Simulation summary

gaseous Zr(MeCp)2Me(OMe)⁻, doublet, anion of: methoxo(methyl)bis(methylcyclopentadienyl)zirconium
functional: ωB97X-D3(BJ)
remark: the ion is at best metastable
lowest Hirshfeld spin population on one methylcyclopentadienyl ligand: 0.17
highest Hirshfeld spin population on one methylcyclopentadienyl ligand: 0.18
Hirshfeld spin population on the methyl ligand: 0.04
Hirshfeld spin population on the methoxo ligand: 0.05